{"compound": "TlAlBr4", "space_group": "C2/m", "method": "DFT (LDA)", "remark": "doubtful: it includes the strain energy of another functional's geometry", "energy of formation [eV per atom]": -1.23}
{"compound": "IrCoSi2", "space_group": "P21", "method": "revPBE", "remark": "doubtful: it includes the strain energy of another functional's geometry", "energy of formation [eV per atom]": -0.51}
{"compound": "Na8HfO6", "space_group": "R-3", "method": "SevenNet-0 (machine-learned potential)", "energy of formation [eV per atom]": -1.75}
{"compound": "NbVN2", "space_group": "P-6m2", "method": "DFT-PBEsol", "energy of formation [eV per atom]": -1.27}
{"compound": "fluorite-type cobalt disilicide", "space_group": "Fm-3m, cubic", "method": "optB86b-vdW", "remark": "doubtful: it includes the strain energy of another functional's geometry", "energy of formation [eV per atom]": -0.46, "experimental value": "formation enthalpy = -24.6 kcal/mol (298 K)"}
{"compound": "InAs (indium monoarsenide)", "space_group": "Pa-3, cubic", "method": "DFT-PBEsol", "remark": "doubtful: it includes the strain energy of another functional's geometry", "energy of formation [eV per atom]": -0.11, "experimental value": "InAs (F-43m): formation enthalpy = -57.74 kJ/mol (298 K)"}
{"compound": "ordered In0.6Ga0.4N", "space_group": "Cm, monoclinic", "method": "vdW-DF-C09", "energy of formation [eV per atom]": -0.38}
{"compound": "W2MoReSe7S", "system": "2D form", "method": "DFT-r2SCAN", "remark": "doubtful: it includes the strain energy of another functional's geometry", "energy of formation [eV per atom]": -0.52}
{"compound": "ruthenium cobalt silicide (RuCoSi2)", "space_group": "P4/mmm, tetragonal", "method": "DFT-PBE", "energy of formation [eV per atom]": -0.50}
{"compound": "ordered Ga0.2Al0.6In0.2Sb", "space_group": "Cm, monoclinic", "method": "DFT-r2SCAN", "energy of formation [eV per atom]": -0.24}
{"compound": "ordered HgS0.5Se0.5", "space_group": "P3m1, trigonal", "method": "LAK", "remark": "doubtful: it includes the strain energy of another functional's geometry", "energy of formation [eV per atom]": -0.03}
{"compound": "GeBiSbTe4", "space_group": "R3m", "system": "sheet, 1 layer", "method": "DFT-PBE", "remark": "doubtful: it includes the strain energy of another functional's geometry", "energy of formation [eV per atom]": -0.13}
{"compound": "Mo3CrN4", "space_group": "P-6m2", "method": "DFT (LDA)", "remark": "doubtful: it includes the strain energy of another functional's geometry", "energy of formation [eV per atom]": -0.86}
{"compound": "vanadium tantalum carbide (VTaC2)", "space_group": "P4/mmm, tetragonal", "method": "r2SCAN+SOC", "energy of formation [eV per atom]": -0.62}
{"compound": "ordered ZrSi1.25Ge0.75", "space_group": "Cm, monoclinic", "method": "DFT-r2SCAN", "remark": "doubtful: it includes the strain energy of another functional's geometry", "energy of formation [eV per atom]": -0.64}
{"compound": "3R-NbSe2", "space_group": "R3m", "method": "DFT-r2SCAN", "remark": "doubtful: it includes the strain energy of another functional's geometry", "energy of formation [eV per atom]": -0.97}